Calculations on a (112̄0)-oriented surface of ordered Mg₀.₅Cd₀.₂₅Hg₀.₂₅Te (P3m1) (9.2 Å thick film) with r2SCAN+D3(BJ)+SOC (remark: doubtful: it includes the strain energy of another functional's geometry) yield a surface energy of 0.35 J/m².